DFT results

formula & symmetry & functional & calculated band gap [eV] \\
\hline
Bi$_{3}$In$_{3}$Se$_{8}$ & No. 166 & hybrid DFT (HSE06) & 0.0 \\
Ba$_{2}$Sc$_{2}$O$_{5}$ & No. 46 & hybrid DFT (HSE06) & 4.2 \\